{"formula": "tetragonal CuSiZr4(001)", "sg": "P4/mcc, tetragonal", "xc": "r²SCAN", "E_surf [J m-2]": 1.8}
{"formula": "tetragonal Ba4F6O(111)", "sg": "P4_2/nmc, tetragonal", "xc": "r²SCAN", "E_surf [J m-2]": 0.5}
{"formula": "orthorhombic Ba2BiInS5(010)", "sg": "Cmc2_1, orthorhombic", "xc": "r2SCAN+rVV10", "E_surf [J m-2]": 0.6}
{"formula": "Nb2CuSi2", "sg": "P4/mbm", "case": "(301) surface", "xc": "r²SCAN", "E_surf [J m-2]": 1.9}